DFT results

Q: What does r²SCAN+U shifted to the HSE06 gap give for the rubidium cerium actinium oxide Rb4CeAc3O8 (space group No. 166)?
A: The calculated E_onset − Eg is 1.69 eV, the direct absorption edge (α = 10 μm⁻¹) is 5.68 eV, the 589 nm absorption coefficient due to k-conserving transitions is 0.00 per μm and the ideal solar cell efficiency for a 0.5 μm thick absorber with direct absorption only is 2.7 %.

Task: estimate the r²SCAN+rVV10 shifted to the HSE06 gap result for the rubidium iron selenide RbFeSe2 (space group No. 15).
Answer: calculated E_onset − Eg 0.25 eV, direct absorption edge (α = 10 μm⁻¹) 2.69 eV, 589 nm absorption coefficient due to k-conserving transitions 0.00 per μm and ideal solar cell efficiency for a 0.5 μm thick absorber with direct absorption only 13.9 %

Task: estimate the r²SCAN+rVV10 shifted to the HSE06 gap result for GePS (space group No. 52).
Answer: calculated E_onset − Eg 0.20 eV, direct absorption edge (α = 10 μm⁻¹) 3.23 eV, 589 nm absorption coefficient due to k-conserving transitions 0.00 per μm and ideal solar cell efficiency for a 0.5 μm thick absorber with direct absorption only 8.1 %

Task: estimate the r²SCAN+rVV10 shifted to the HSE06 gap result for Tl2AcBiS4 (space group P2/m).
Answer: calculated E_onset − Eg 0.60 eV, direct absorption edge (α = 10 μm⁻¹) 2.59 eV, 589 nm absorption coefficient due to k-conserving transitions 2.4 per μm and ideal solar cell efficiency for a 0.5 μm thick absorber with direct absorption only 17.3 %

Task: estimate the r²SCAN shifted to the HSE06 gap result for SnEuSi3O9 (space group No. 188).
Answer: calculated E_onset − Eg 0.09 eV, direct absorption edge (α = 10 μm⁻¹) 5.41 eV, 589 nm absorption coefficient due to k-conserving transitions 0.00 per μm and ideal solar cell efficiency for a 0.5 μm thick absorber with direct absorption only 14.2 %

Q: What does r²SCAN+rVV10 shifted to the HSE06 gap give for the lithium thallium ruthenium chloride LiTl2RuCl6 (space group No. 164)?
A: The calculated E_onset − Eg is 0.25 eV, the direct absorption edge (α = 10 μm⁻¹) is 3.18 eV, the 589 nm absorption coefficient due to k-conserving transitions is 0.21 per μm and the ideal solar cell efficiency for a 0.5 μm thick absorber with direct absorption only is 8.0 %.

Q: What does r²SCAN shifted to the HSE06 gap give for the barium strontium germanide BaSrGe (space group No. 62)?
A: The calculated E_onset − Eg is 0.03 eV, the direct absorption edge (α = 10 μm⁻¹) is 1.37 eV, the 589 nm absorption coefficient due to k-conserving transitions is 45 per μm and the ideal solar cell efficiency for a 0.5 μm thick absorber with direct absorption only is 6.6 %.

Q: What does r²SCAN shifted to the HSE06 gap with spin–orbit coupling give for Bi2Ba5OTe (space group No. 123)?
A: The calculated E_onset − Eg is 0.12 eV, the direct absorption edge (α = 10 μm⁻¹) is 1.57 eV, the 589 nm absorption coefficient due to k-conserving transitions is 21 per μm and the ideal solar cell efficiency for a 0.5 μm thick absorber with direct absorption only is 10.9 %.

Task: estimate the r²SCAN+rVV10 shifted to the HSE06 gap result for HgCd2SeS2 (space group Cmc21).
Answer: calculated E_onset − Eg 0.04 eV, direct absorption edge (α = 10 μm⁻¹) 2.76 eV, 589 nm absorption coefficient due to k-conserving transitions 6.6 per μm and ideal solar cell efficiency for a 0.5 μm thick absorber with direct absorption only 31.6 %

Q: What does r²SCAN shifted to the HSE06 gap give for Ca2PtIrO6 (space group C2/m)?
A: The calculated E_onset − Eg is 0.19 eV, the direct absorption edge (α = 10 μm⁻¹) is 2.31 eV, the 589 nm absorption coefficient due to k-conserving transitions is 0.60 per μm and the ideal solar cell efficiency for a 0.5 μm thick absorber with direct absorption only is 20.1 %.

Q: What does r²SCAN+rVV10 shifted to the HSE06 gap give for Ca5Sn2As6 (space group Pbam)?
A: The calculated E_onset − Eg is 0.21 eV, the direct absorption edge (α = 10 μm⁻¹) is 1.83 eV, the 589 nm absorption coefficient due to k-conserving transitions is 22 per μm and the ideal solar cell efficiency for a 0.5 μm thick absorber with direct absorption only is 22.5 %.

Task: estimate the r²SCAN shifted to the HSE06 gap result for the lead manganese protactinium oxide PbMnPa2O8 (space group No. 65).
Answer: calculated E_onset − Eg 0.60 eV, direct absorption edge (α = 10 μm⁻¹) 2.71 eV, 589 nm absorption coefficient due to k-conserving transitions 0.082 per μm and ideal solar cell efficiency for a 0.5 μm thick absorber with direct absorption only 10.3 %